Crystal; Space group; System; observed; Method; Remark; Result
Ti2Ga; P63/mmc; (10-10)-oriented surface, t_film = 11.6 Å; -; vdW-DF-C09; doubtful: it includes the strain energy of another functional's geometry; surface formation energy 2.55 J m-2
AlF3; Cmcm; Sn substituting for Al (site 1 of 2), 1 in 6; undoped AlF3 (R-3c): band gap 11.0 eV (approximate value); PBE; -; "calculated maximum gap around the Fermi energy 3.509 eV; calculated electronic gap between occupied and empty levels 0.185 eV"
Na2Li; Cmcm; -; -; PBEsol; -; "theoretical density 0.949 g/cc; average nearest-neighbour interatomic distance 3.354 Å; lattice parameter a 10.79 Å; cell parameter along the b axis 6.031 Å; unit cell dimension c 5.695 Å; avg. distance from Na to its 12 NNs 3.538 Å"
La3ZnO4; P-43m; -; -; r²SCAN; -; cell volume per atom 22.5 Å³ per atom
HgZnSTe; R3m; aluminum at the mercury position (Al_{Hg}), 1/7 substitution; -; MACE-MPA-0 (machine-learned potential); -; substitution energy E_sub -1.37 eV
NbTiS4; P-6m2; -; -; SCAN; -; N(E) within ~0.4 eV of EF 0.495 states/eV per atom
HfSn3S8; R-3m; chlorine at the sulfur position (Cl_{S}) (next to 1 Hf and 2 Sn), 6.25% Cl doping; -; PBE; -; "lattice parameter a 7.431 Å; unit cell dimension c 18.30 Å; ⟨d⟩ from the doped site to its 3 NNs 2.803 Å; ΔV_atom/V_atom 1.362 %"
Cr3Fe2; C2/m; -; -; PET-OMat-S (machine-learned potential); -; lowest zone-centre optic mode frequency (negative when imaginary) 150.6 cm⁻¹
HfTiSi2; Pmc21; (010) surface, 5.1 Å film; -; PBE; -; N(E) within ~0.2 eV of EF 1.099 states/eV per atom
WMo3Te8; Pmm2; neutral tellurium vacancy (V_{Te}) (site 2 of 4), supercell size: 24 atoms, reference: pure elements; -; r2SCAN+rVV10; -; ΔEf 3.05 eV
WMo; Cmmm; (010) surface, 8.9 Å film; -; PBE; -; N(E) within ~0.2 eV of EF 0.798 states/eV per atom
β-trisilicon tetranitride; -; (0001)-oriented surface, t_film = 5.8 Å; Si3N4 (amorphous): electron affinity 2.1 eV; RPBE+D3; -; EA 3.41 eV
Mg3Ni20B6; Fm-3m; cobalt at the nickel position (Co_{Ni}) (14-fold site), 1/20 substitution; -; RPBE; -; "net μ_spin per cell 1.789 μB; largest atomic spin magnetic moment 1.232 μB"
Sc3CoC4; Immm; (100)-oriented surface, t_film = 6.8 Å; -; LDA; -; N(E) within ~0.2 eV of EF 0.762 states/eV per atom
RuCoAl; I4mm; (100) surface, 4.3 Å film; -; PBEsol; -; "average nearest-neighbour interatomic distance 2.438 Å; vertical distance between the film's topmost and bottommost nuclei 2.938 Å; shortest interatomic contact 2.418 Å"
GeSiO4; P21; -; -; HSE06@PBE; -; calculated direct band gap 5.718 eV